Computed values

Within r2SCAN+rVV10, a surface Mo atom (bonded to O and 10 Mo, and to O and Ru of the adsorbate; 1.1 Å below the adsorbate-free surface's top heavy atom) beside reacted RuO4 (split into O3Ru (on Mo) and O (on Mo)) on Mo(110)-(2×1)-O (θ = 1/2, 3-fold hollow sites) (at a coverage of 0.89/nm²) (remark: other products may be lower) is found to have a length of the Mo–O bond of 2.05 Å, a Mo-Mo bond length (min) of 2.61 Å, a d_max(Mo–Mo) of 3.21 Å, a substrate–adsorbate bond distance d(Mo–O) of 2.05 Å and a substrate–adsorbate bond distance d(Mo–Ru) of 2.73 Å.